| formula | space group | case | method | density of states within about 0.4 eV of the Fermi level [states/eV per atom] |
|---|---|---|---|---|
| Cu3AsS4 | P-43m | Sn substituting for As, 1 in 4 | r2SCAN-L | 0.411 |